[HSE06] NiRuSe4 (space group P21/c): calculated band gap = 0.82 eV
[r2SCAN] LaRh2GaSi (space group I4mm, #107): electrons per atom (filled shells, Ga 4s) = 1.2, band centre from the Fermi level (filled shells, Ga 4s) = -6.83 eV, electrons per atom (filled shells, Ga 4p) = 2.1, band centre from the Fermi level (filled shells, Ga 4p) = -2.87 eV, electrons per atom (filled shells, Si 3p) = 2.7, band centre from the Fermi level (filled shells, Si 3p) = -3.56 eV
[r2SCAN] LaAu4As (space group F-43m, #216): energy of formation = -0.47 eV per atom
[r2SCAN+rVV10] ordered Rb0.25K0.75I (space group P2/c, #13): field gradient Vzz (Rb) = 0.26 ×10²¹ V/m², field gradient's asymmetry (Rb) = 0.41, quadrupole coupling size (Rb) = 0.840 MHz, highest NQR line (Rb) = 0.432 MHz
[r2SCAN] ordered Ba0.5Sr0.5Pt4B (space group P6/mmm, #191): energy of formation = -0.70 eV per atom
[r2SCAN] Ta2Rh4Zn3 (space group C2/m, #12): interband ε2 (0.5 eV) = 45, interband ε2 (0.75 eV) = 36, interband ε2 (1 eV) = 30, interband ε2 (1.25 eV) = 22, interband ε2 (1.5 eV) = 24, interband ε2 (2 eV) = 25
[r2SCAN] CrPdAl2 (space group P4/mmm, #123): mean Bader charge (Cr) = -0.28 e, mean Bader charge (Pd) = -1.94 e, mean Bader charge (Al) = 1.11 e
[r2SCAN] NaIrAs (space group P4/nmm, #129): resistivity times mean free path along worst axis = 21.1 ×10⁻¹⁶ Ω m²
[r2SCAN] Zr3InN (space group R-3c, #167): interband ε2 (3 eV) = 18, interband ε2 (5 eV) = 6.8
[r2SCAN+rVV10] C16H11FO4 (space group P-1, #2): hole mass (at 5° from the normal to the bc plane) = 4.3 m_e, hole mass (at 4° from [01−1]) = 26 m_e, hole mass (at 24° from the normal to the ac plane) = 48 m_e
[r2SCAN] ScZrNiCu (space group F-43m, #216): permittivity at 633 nm (ε1) = 0.78, permittivity at 633 nm (ε2) = 9.9
[r2SCAN+U] Cu2NiF6 (space group C2/m): energy above hull = 46 meV/atom, density = 4.94 g/cm³
[r2SCAN] Sr3Cu4Ga4 (space group I-43m, #217): absorption of a small sphere in water (400 to 700 nm) = 23 μm²/μm³, absorption of a small sphere in water (700 to 1350 nm) = 5.5 μm²/μm³
[r2SCAN] K3MnN3 (space group C2/m, #12): nearest neighbours (Mn–N) = 1.66 Å, nearest neighbours (K–N) = 2.65 Å
[r2SCAN+rVV10] CuHgInTe3 (space group Cm): states at the Fermi level = 0.002 per eV per atom
[r2SCAN] Sr2MgAl (space group P4/mmm, #123): mean Bader basin volume (Sr) = 23.3 Å³, mean Bader basin volume (Mg) = 43.1 Å³, mean Bader basin volume (Al) = 44.9 Å³